r2SCAN+SOC run on TiRu6Si5 (Cmmm), (0 1 0) slab, film thickness 18.7 Å finished: density of states within about 0.2 eV of the Fermi level = 0.259 states/eV per atom
HSE06 run on URh2Ge2 (P4/nmm), (1 0 0) slab, film thickness 4.1 Å (remark: not the ground state) finished: density of states within about 0.2 eV of the Fermi level = 0.250 states/eV per atom, spin polarisation near the Fermi level = 4.00 %, largest spin moment on one atom = 1.940 μB
MS0 run on NbAuAl (I4mm) finished: density of states within about 0.2 eV of the Fermi level = 0.561 states/eV per atom, mean Fermi velocity = 3.864 10⁵ m/s
r2SCAN+D3(BJ) run on MgSc2O (R3m), (11-20) slab, film thickness 4.8 Å finished: density of states within about 0.2 eV of the Fermi level = 1.155 states/eV per atom
r2SCAN run on CrCo3 (P63/mmc) (remark: doubtful) finished: density of states within about 0.2 eV of the Fermi level = 0.730 states/eV per atom, spin polarisation near the Fermi level = -58.59 %, largest spin moment on one atom = 2.595 μB
PBEsol run on SrNi2Ga2 (P4/nmm), (100) surface, 8.4 Å film finished: density of states within about 0.2 eV of the Fermi level = 0.558 states/eV per atom
HSE06 run on LaZnSi (P63/mmc), (11-20) slab, film thickness 6.3 Å finished: density of states within about 0.2 eV of the Fermi level = 0.464 states/eV per atom
r2SCAN run on Ta4WCr (P4/mmm), (1 1 0) slab, film thickness 4.5 Å (remark: doubtful) finished: density of states within about 0.2 eV of the Fermi level = 1.118 states/eV per atom
BEEF-vdW run on Mg3TiRh4 (R-3m), (11-20) slab, film thickness 10.9 Å finished: density of states within about 0.2 eV of the Fermi level = 0.485 states/eV per atom
rev-vdW-DF2 run on PtSeTe (P-3m1), atomically thin sheet, number of layers: 3 finished: density of states within about 0.2 eV of the Fermi level = 0.326 states/eV per atom
LDA run on TaWO4 (Pmn21), (1 0 0) slab, film thickness 6.9 Å finished: density of states within about 0.2 eV of the Fermi level = 0.172 states/eV per atom
r2SCAN+SOC run on LaRuSi2 (P21/m), (010) surface, 8.2 Å film finished: density of states within about 0.2 eV of the Fermi level = 0.497 states/eV per atom
TM run on WAlO4 (P21/c), (0 1 0) slab, film thickness 9.0 Å finished: density of states within about 0.2 eV of the Fermi level = 0.418 states/eV per atom
r2SCAN run on Au2Cu2Sn (P4/mbm), (100) surface, 3.5 Å film (remark: doubtful) finished: density of states within about 0.2 eV of the Fermi level = 0.336 states/eV per atom
GAM run on Y5Au4Al (P4/mmm) finished: density of states within about 0.2 eV of the Fermi level = 0.776 states/eV per atom
r2SCAN run on Zr3N2 (Immm) finished: density of states within about 0.2 eV of the Fermi level = 0.399 states/eV per atom
r2SCAN run on TiNbMoZn (P4mm), (1 1 0) slab, film thickness 4.6 Å finished: density of states within about 0.2 eV of the Fermi level = 0.928 states/eV per atom
HSE06 run on VMo3Ga2C2 (P3m1), (11-20) slab, film thickness 6.0 Å (remark: doubtful: the average over energy may be far from the value at the Fermi level itself, and can even change the other way) finished: density of states within about 0.2 eV of the Fermi level = 0.504 states/eV per atom
PBEsol run on Zr4CSb2As, slab model of the (11-20) surface, ~7 Å thick, outermost Sb replaced by Bi finished: density of states within about 0.2 eV of the Fermi level = 0.641 states/eV per atom
r2SCAN run on NbRhCoGa (F-43m), (1 1 0) slab, film thickness 4.3 Å finished: density of states within about 0.2 eV of the Fermi level = 0.767 states/eV per atom, spin polarisation near the Fermi level = -12.52 %, largest spin moment on one atom = 0.766 μB
LDA run on CaMg3 (P63/mmc), (10-10) slab, film thickness 11.7 Å (remark: doubtful) finished: density of states within about 0.2 eV of the Fermi level = 0.663 states/eV per atom
r2SCAN run on ZnSn4 (Ccce), (0 0 1) slab, film thickness 9.8 Å (remark: doubtful) finished: density of states within about 0.2 eV of the Fermi level = 0.362 states/eV per atom
BEEF-vdW run on VMoRu (P4/nmm) finished: density of states within about 0.2 eV of the Fermi level = 0.751 states/eV per atom
HISS run on RuRh2Ga3 (P4/mmm) finished: density of states within about 0.2 eV of the Fermi level = 0.169 states/eV per atom